Simulation summary

1. monoclinic ZrO2, substitutional C on the O site next to substitutional Ge on the Zr site (C(O)–Ge(Zr)), charge -1, spin 1/2, on the O site with 4 Zr at a mean 2.21 Å, about C1 symmetry, nucleus: Zr with 6 O at 2.05 to 2.30 Å and 1 C at 2.37 Å, 2.37 Å from the atom with the most spin: DD-PBE0 on HSE06 geometries (remark: this charge is never the stable one) quadrupolar coupling constant of ⁹¹Zr -30.4 MHz, atomic spin population (Voronoi partitioning) 0.064 electrons